Simulation summary

We ran BLYP on antiperovskite Ba₃SnO (space group Pm3̄m) (ε_biax = -3% in the (001) plane) and found that its energy relative to the unstrained cell is 15.09 meV/atom and its mean in-plane stress, positive in tension is -2.397 GPa. When Ru₂CoNiSi₄ (space group Cmmm) (ε_biax = +0.5% in the (010) plane) is calculated with GGA-PBEsol, the energy relative to the unstrained cell is 0.442 meV/atom and the mean in-plane stress, positive in tension is 1.353 GPa. We ran PET-OMat-S+D3(BJ) (machine-learned potential) on TeAsI (space group P2₁/m) (ε_biax = +1.2% in the (100) plane) and found that its energy relative to the unstrained cell is 1.523 meV/atom and its mean in-plane stress, positive in tension is 0.632 GPa. We ran Stillinger-Weber (force field) on Zn₄TeSSe₂ (space group Cm) (under uniaxial strain of +2.4% in the [010] direction, other dimensions fixed) and found that its energy relative to the unstrained cell is 5.829 meV/atom and its uniaxial stress, positive in tension is 3.205 GPa. When InGaZnO₄ (space group R3m) (ε_biax = +1.5% in the (101̄0) plane, all other strains zero) is calculated with PET-MAD-S 1.6 (machine-learned potential), the energy relative to the unstrained cell is 6.199 meV/atom and the mean in-plane stress, positive in tension is 5.491 GPa. We ran PET-OMat-S+D3(BJ) (machine-learned potential) on CsRb4CuSb2 (space group R-3m) (+0.75% shear strain between [0001] and [1-100]) and found that its energy relative to the unstrained cell is 0.017 meV/atom and its shear stress is 0.019 GPa. When LaTaN₂O (space group Fmmm) (ε_biax = +1.5% in the (100) plane, all other strains zero) is calculated with GGA-PBEsol, the energy relative to the unstrained cell is 9.709 meV/atom and the mean in-plane stress, positive in tension is 8.186 GPa. When Ag₄CuCl₅ (space group R3m) (ε_biax = +1.6% in the (0001) plane) is calculated with PET-MAD-S 1.6 (machine-learned potential), the energy relative to the unstrained cell is 0.911 meV/atom and the mean in-plane stress, positive in tension is 0.375 GPa. We ran PET-OMat-S+D3(BJ) (machine-learned potential) on Bi2Ge3O9 (space group P63/m) (+0.5% biaxial strain in the (0001) plane) and found that its energy relative to the unstrained cell is 0.240 meV/atom and its mean in-plane stress, positive in tension is 0.504 GPa. When beta-Li₃TaO₄ (-1% axial strain in the [001] direction) is calculated with MACE-MPA-0 (machine-learned potential), the energy relative to the unstrained cell is 0.513 meV/atom and the uniaxial stress, positive in tension is -1.653 GPa. When RuSb (space group Pnma) (+1.6% biaxial strain in the (010) plane) is calculated with CHGNet 0.3.0 (machine-learned potential) (remark: doubtful: it relaxed to a cell whose proportions differ from the given one's by over 8%), the energy relative to the unstrained cell is 1.874 meV/atom and the mean in-plane stress, positive in tension is 1.008 GPa. When 4H-Ag (space group P6₃/mmc) (shear strain of +1.5% between the [11̄00] and [112̄0] directions) is calculated with PET-OMat-S (machine-learned potential), the energy relative to the unstrained cell is 0.354 meV/atom and the shear stress is 0.387 GPa. We ran HSE on beta-CuGaO₂ (ε_biax = -2.4% in the (010) plane) and found that its energy relative to the unstrained cell is 5.388 meV/atom and its mean in-plane stress, positive in tension is -3.238 GPa. When In₂Ga₄TeS₃Se₂ (space group Cm) (shear strain of +3% between the [010] and [001] directions) is calculated with PET-OMAD-S+D3(BJ) (machine-learned potential), the energy relative to the unstrained cell is 0.594 meV/atom and the shear stress is 0.257 GPa. We ran MEAM (force field) on fcc Ni (+0.75% axial strain in the [111] direction) and found that its energy relative to the unstrained cell is 0.608 meV/atom and its uniaxial stress, positive in tension is 2.371 GPa. When R-phase NiTi (space group P3̄) (-0.5% axial strain in the [0001] direction) is calculated with MACE-MPA-0 (machine-learned potential), the energy relative to the unstrained cell is 0.101 meV/atom and the uniaxial stress, positive in tension is -0.478 GPa. We ran vdW-DF2 on Ga₂SnTe (space group I4̄2d) (under uniaxial strain of +3% in the [100] direction, other dimensions fixed) and found that its energy relative to the unstrained cell is 3.654 meV/atom and its uniaxial stress, positive in tension is 1.151 GPa. When Mg₂CoZn₃ (space group R3̄m) (shear strain of +1.2% between the [112̄0] and [11̄00] directions) is calculated with MACE-MPA-0 (machine-learned potential), the energy relative to the unstrained cell is 0.281 meV/atom and the shear stress is 0.486 GPa. We ran EAM (force field) on A15 Zr3Au (space group Pm-3n) (-1.5% biaxial strain in the (111) plane) and found that its energy relative to the unstrained cell is 0.577 meV/atom and its mean in-plane stress, positive in tension is -0.314 GPa. When rock salt CdO (-3% axial strain in the [001] direction) is calculated with MACE-MPA-0 (machine-learned potential), the energy relative to the unstrained cell is 4.931 meV/atom and the uniaxial stress, positive in tension is -4.022 GPa. We ran CHGNet 0.3.0 (machine-learned potential) on CrPd₆In (space group P4/mmm) (+1.5% axial strain in the [100] direction) and found that its energy relative to the unstrained cell is 0.447 meV/atom and its uniaxial stress, positive in tension is 0.571 GPa. We ran PET-OMAD-S+D3(BJ) (machine-learned potential) on P₄S₉ (space group P2₁/c) (+1% axial strain in the [100] direction) and found that its energy relative to the unstrained cell is 0.146 meV/atom and its uniaxial stress, positive in tension is 0.202 GPa. We ran rMS-RPBEl on NbAu2 (space group P6/mmm) (+3% biaxial strain in the (0001) plane) and found that its energy relative to the unstrained cell is 38.21 meV/atom and its mean in-plane stress, positive in tension is 11.53 GPa. When CaRh3Ge2 (space group P6/mmm) (-2% uniaxial strain along [0001]) is calculated with HSE, the energy relative to the unstrained cell is 4.476 meV/atom and the uniaxial stress, positive in tension is -4.077 GPa. When MgPb₃Sn₂S₆ (space group P3m1) (ε_biax = -0.5% in the (0001) plane) is calculated with SG4, the energy relative to the unstrained cell is 0.308 meV/atom and the mean in-plane stress, positive in tension is -0.377 GPa. When La2STeH2 (space group P-3m1) (+2% uniaxial strain along [1-100]) is calculated with PET-MAD-S 1.6+D3(BJ) (machine-learned potential), the energy relative to the unstrained cell is 2.772 meV/atom and the uniaxial stress, positive in tension is 2.165 GPa. When Sn (space group Cmcm) (+1.5% biaxial strain in the (001) plane) is calculated with r²SCAN, the energy relative to the unstrained cell is 4.511 meV/atom and the mean in-plane stress, positive in tension is 1.234 GPa. When Fe₅BGe₂ (space group I4/mcm) (ε_biax = +3% in the (100) plane, all other strains zero) is calculated with PET-OMat-S (machine-learned potential), the energy relative to the unstrained cell is 16.01 meV/atom and the mean in-plane stress, positive in tension is 7.397 GPa. We ran PET-OMat-S (machine-learned potential) on MgScIr₄ (space group F4̄3m) (under uniaxial strain of +1% in the [111] direction, other dimensions fixed) and found that its energy relative to the unstrained cell is 1.776 meV/atom and its uniaxial stress, positive in tension is 3.353 GPa. When La₄Y₃AlO₁₂ (space group P1̄) (ε_biax = -1.2% in the (100) plane) is calculated with PET-OMAD-S (machine-learned potential), the energy relative to the unstrained cell is 2.560 meV/atom and the mean in-plane stress, positive in tension is -2.452 GPa. We ran MACE-MPA-0 (machine-learned potential) on ZrNi₂Si₂ (space group I4/mmm) (shear strain of +2.25% between the [100] and [001] directions) and found that its energy relative to the unstrained cell is 2.190 meV/atom and its shear stress is 2.263 GPa. When GeSe₂ (space group I4̄2d) (ε_biax = -1% in the (110) plane) is calculated with MACE-MPA-0 (machine-learned potential), the energy relative to the unstrained cell is 0.543 meV/atom and the mean in-plane stress, positive in tension is -0.304 GPa.